According to r2SCAN, the (100) surface of HfTiMo2Si4 in C2/m (6.3 Å film) has a DOS within ~0.2 eV of EF of 0.599 states/eV per atom.
According to PBEsol, monoclinic TaVH in Cm, monoclinic has a DOS within ~0.2 eV of EF of 0.612 states/eV per atom and a mean Fermi speed of 4.546 10⁵ m/s.
At the PBEsol level, WC-type molybdenum mononitride(11-20) in P-6m2, hexagonal (film thickness 8.5 Å) shows a DOS within ~0.2 eV of EF of 0.608 states/eV per atom.
According to PBE, the (110) surface of WMoGe2Si2 in P4mm (7.0 Å film) (remark: doubtful) has a DOS within ~0.2 eV of EF of 0.692 states/eV per atom.
At the PBEsol level, a (100) thin film of Na3Sn (around 10 angstroms thick, outermost sodium swapped out for zirconium) shows a DOS within ~0.2 eV of EF of 0.909 states/eV per atom.
At the PBE+D4 level, cubic Li3Ag in Fm-3m, cubic shows a DOS within ~0.2 eV of EF of 0.375 states/eV per atom and a mean Fermi speed of 7.529 10⁵ m/s.
According to PBE, trigonal NiPd(10-10) in P-3m1, trigonal (film thickness 4.7 Å) has a DOS within ~0.2 eV of EF of 1.868 states/eV per atom, a spin polarization P close to the Fermi level of -72.03 % and a highest spin magnetic moment among all atomic sites of 0.845 μB.
At the r2SCAN level, monoclinic HfCoNiSi2 in C2/m, monoclinic shows a DOS within ~0.2 eV of EF of 0.619 states/eV per atom.